DFT results

* CrMo2Si (space group P42/mmc, tetragonal): r2SCAN meta-GGA real part ε_1 of the complex permittivity for 633 nm light 6.2, Im(ε) at 633 nm 33
* Zr4SiC2P (space group P-6m2, hexagonal): r2SCAN meta-GGA real part ε_1 of the complex permittivity for 633 nm light -3.2, Im(ε) at 633 nm 19
* Ir2Mg2B (space group Cmmm, orthorhombic): r2SCAN meta-GGA real part ε_1 of the complex permittivity for 633 nm light 2.3, Im(ε) at 633 nm 14
* Ni2ScSb (space group P63/mmc, hexagonal): r2SCAN meta-GGA real part ε_1 of the complex permittivity for 633 nm light 0.66, Im(ε) at 633 nm 12
* In3Hf5P (space group P63/mcm, hexagonal): r2SCAN meta-GGA real part ε_1 of the complex permittivity for 633 nm light 3.0, Im(ε) at 633 nm 21
* Ca3Ni6GaB2 (space group R-3m): r2SCAN meta-GGA real part ε_1 of the complex permittivity for 633 nm light -4.7, Im(ε) at 633 nm 12
* HfNb2Be9 (space group R-3m): r2SCAN meta-GGA real part ε_1 of the complex permittivity for 633 nm light -1.5, Im(ε) at 633 nm 19
* Al2Cu3Ni3 (space group Pmmm, orthorhombic): r2SCAN meta-GGA real part ε_1 of the complex permittivity for 633 nm light -7.8, Im(ε) at 633 nm 15
* Ga3Ti2Zr3 (space group P63/mcm, hexagonal): r2SCAN meta-GGA real part ε_1 of the complex permittivity for 633 nm light 3.0, Im(ε) at 633 nm 22
* Au2PtLa3 (space group Immm, orthorhombic): r2SCAN meta-GGA real part ε_1 of the complex permittivity for 633 nm light -22, Im(ε) at 633 nm 12
* BaMgIrGa2 (space group P4/mmm): r2SCAN meta-GGA real part ε_1 of the complex permittivity for 633 nm light 12, Im(ε) at 633 nm 12
* Bi2GaCa (space group P4/nmm, tetragonal): r2SCAN+rVV10 real part ε_1 of the complex permittivity for 633 nm light -0.70, Im(ε) at 633 nm 37
* LaRhTe (space group P3m1): r2SCAN meta-GGA real part ε_1 of the complex permittivity for 633 nm light 3.0, Im(ε) at 633 nm 15
* Zr5Al4 (space group P63/mcm): r2SCAN meta-GGA real part ε_1 of the complex permittivity for 633 nm light -0.84, Im(ε) at 633 nm 20
* BaSrSn2Bi (space group Imm2): r2SCAN+rVV10 real part ε_1 of the complex permittivity for 633 nm light 5.1, Im(ε) at 633 nm 13
* Co2Sc6Ge (space group Immm, orthorhombic): r2SCAN meta-GGA real part ε_1 of the complex permittivity for 633 nm light 1.9, Im(ε) at 633 nm 21
* CrTiGeC (space group P-3m1, trigonal): r2SCAN meta-GGA real part ε_1 of the complex permittivity for 633 nm light 5.0, Im(ε) at 633 nm 21
* Hf2TiAu (space group P4/mmm): r2SCAN meta-GGA real part ε_1 of the complex permittivity for 633 nm light -11, Im(ε) at 633 nm 31
* BiSc4P3 (space group P63/mmc, hexagonal): r2SCAN meta-GGA real part ε_1 of the complex permittivity for 633 nm light 6.9, Im(ε) at 633 nm 15
* InPd3Ti (space group C2/c, monoclinic): r2SCAN meta-GGA real part ε_1 of the complex permittivity for 633 nm light 1.9, Im(ε) at 633 nm 23
* Cu4Mn (space group I4/m, tetragonal): r2SCAN meta-GGA real part ε_1 of the complex permittivity for 633 nm light -3.2, Im(ε) at 633 nm 16
* Zn6ScY5 (space group Cmmm, orthorhombic): r2SCAN meta-GGA real part ε_1 of the complex permittivity for 633 nm light 2.4, Im(ε) at 633 nm 17
* Sc2Pt3In2 (space group C2/m): r2SCAN meta-GGA real part ε_1 of the complex permittivity for 633 nm light 4.5, Im(ε) at 633 nm 20
* Y2HfN3 (space group P-3m1): r2SCAN meta-GGA real part ε_1 of the complex permittivity for 633 nm light -0.98, Im(ε) at 633 nm 0.71
* Y3N2S (space group P63/mmc, hexagonal): r2SCAN meta-GGA real part ε_1 of the complex permittivity for 633 nm light -1.6, Im(ε) at 633 nm 3.8
* Sn2Rh (space group I4/mcm, tetragonal): r2SCAN meta-GGA real part ε_1 of the complex permittivity for 633 nm light -1.1, Im(ε) at 633 nm 22
* Ni2Sb3As (space group Pm): r2SCAN meta-GGA real part ε_1 of the complex permittivity for 633 nm light 3.8, Im(ε) at 633 nm 36
* Ru2Sc (space group P63/mmc, hexagonal): r2SCAN meta-GGA real part ε_1 of the complex permittivity for 633 nm light -11, Im(ε) at 633 nm 36
* YLaS2 (space group R3m, rhombohedral): r2SCAN meta-GGA real part ε_1 of the complex permittivity for 633 nm light -4.2, Im(ε) at 633 nm 4.1
* Sc4RuCu2Zn (space group R-3m): r2SCAN meta-GGA real part ε_1 of the complex permittivity for 633 nm light 2.4, Im(ε) at 633 nm 12
* Sn4Cu4Sr3 (space group I-43m, cubic): r2SCAN meta-GGA real part ε_1 of the complex permittivity for 633 nm light -4.6, Im(ε) at 633 nm 17
* Ga8ZnY2 (space group P4/mmm, tetragonal): r2SCAN meta-GGA real part ε_1 of the complex permittivity for 633 nm light -17, Im(ε) at 633 nm 33